## monoclinic ZrO2 of space group P21/c doped with La (6.25% of cation sites) and Al (6.25% of cation sites), compensated by vacancies on 3.12% of O sites, stress-free, one quasi-random Zr28La2Al2O62 cell
r2SCAN+rVV10 results
ρ: 5.737 g/cm³
effective polar vibrational mode frequency: 331 cm-1

## polar Pca2₁ HfO2 containing Ba on 3.12% of cation sites together with compensating O-site vacancies on 1.56% of O sites, (111) film at +1% biaxial strain, one quasi-random Hf31BaO63 cell
r2SCAN+rVV10 results
ρ: 10.254 g/cm³
effective polar vibrational mode frequency: 295 cm-1

## BiBr3(s), molecular crystal, space group P21/c, 4 formula units per primitive cell
rev-vdW-DF2 results
remark: the crystal's bond lengths may be wrong, to judge by measurements
mass density: 5.964 g/cm³
length of the unique-axis lattice vector: 9.674 angstrom
lowest zone-center optical phonon frequency: 24 cm-1

## polar orthorhombic (Pca21) Hf0.5Zr0.5O2 with Cr on 6.25% of the cation sites and compensating vacancies on 1.56% of the O sites, stress-free, one quasi-random Hf15Zr15Cr2O63 cell
r2SCAN+rVV10 results
ρ: 8.042 g/cm³
effective polar vibrational mode frequency: 312 cm-1

## polar orthorhombic (Pca21) HfO2 with Ca on 3.12% of the cation sites and compensating vacancies on 1.56% of the O sites, (001) film at +3% biaxial strain, one quasi-random Hf31CaO63 cell
r2SCAN+rVV10 results
ρ: 9.829 g/cm³
effective polar vibrational mode frequency: 268 cm-1

## wz-GaN:Sc (16.7 at.% of cations) with Sc in unbroken [0001] columns, stress-free, Ga40Sc8N48 cell
r2SCAN+rVV10 results
ρ: 5.618 g/cm³
effective frequency of polar phonons polarised perpendicular to c: 548 cm-1
c-axis effective polar phonon wavenumber: 502 cm-1

## wurtzite ZnO with Sn on 4.17% of the cation sites and compensating vacancies on 4.17% of the cation sites, stress-free, one quasi-random Zn44Sn2O48 cell
r2SCAN+rVV10 results
ρ: 5.719 g/cm³
effective frequency of polar phonons polarised perpendicular to c: 392 cm-1
c-axis effective polar phonon wavenumber: 326 cm-1

## amorphous phase of Ta30Ti45N25, melt-quenched
DFT (PBEsol) results
remark: one sample is partly crystalline; a learned potential made the glass
ρ: 9.44 g/cm³

## P21/c monoclinic phase of Hf0.5Zr0.5O2 with Ti dopants occupying 6.25% of cation sites, clamped to the polar phase's (111) plane at -2% biaxial strain, in its own lowest orientation, one quasi-random Hf15Zr15Ti2O64 cell
r2SCAN+rVV10 results
remark: the monoclinic phase is strongly distorted
ρ: 7.832 g/cm³
effective polar vibrational mode frequency: 316 cm-1

## tetragonal (P42/nmc) Hf0.5Zr0.5O2 with Y on 3.12% of the cation sites and Ta on 3.12% of the cation sites, stress-free, one quasi-random Hf15Zr15YTaO64 cell
r2SCAN+rVV10 results
ρ: 8.301 g/cm³
effective polar vibrational mode frequency: 141 cm-1

## polar orthorhombic (Pca21) Hf0.5Zr0.5O2 with Sc on 6.25% of the cation sites and compensating vacancies on 1.56% of the O sites, (111) film at -1% biaxial strain, one quasi-random Hf15Zr15Sc2O63 cell
r2SCAN+rVV10 results
ρ: 8.056 g/cm³
effective polar vibrational mode frequency: 317 cm-1

## RuSi (Pm-3m), randomly placed Si vacancies, 6.1 per 100 lattice sites, or 12% of the Si sites
DFT (PBEsol) results
mass density: 8.67 g/cm³
ΔV/V0 vs. the defect-free crystal with equal site count (uncertainty ≥ 0.5 percentage points): -2.7 %